DFT results

AgAuS2SnTe [Cc, no. 9]
functional: PET-OMAD-S+D3(BJ) (machine-learned potential)
remark: doubtful: the cell and its end members may not have kept one structure
energy relative to the composition-weighted average of Ag2SnS2Te and Au2SnS2Te in their Cmc21 forms: -8.738 meV per atom

Sc3RhIn3Sn2 [P-62m], (10-10) surface, 6.3 Å film
functional: r2SCAN+SOC
remark: doubtful: it includes the strain energy of another functional's geometry
surface energy γ: 0.86 J/m^2